Calculated properties

When V in solid solution in dinickel silicide (space group Pnma) (element-rich limits at μi = μi(pure element) or where a vacancy formation energy reaches zero, other compounds neglected) is calculated with optB86b-vdW on r2SCAN geometries (remark: the same calculation in r2SCAN missed its lab check), the Q (V_Ni mechanism, equilibrium, Ni-rich, from the most stable site) is 3.42 eV and the activation energy for Ni-vacancy-mediated diffusion at equilibrium under Si-rich conditions, referenced to the most stable site is 1.82 eV.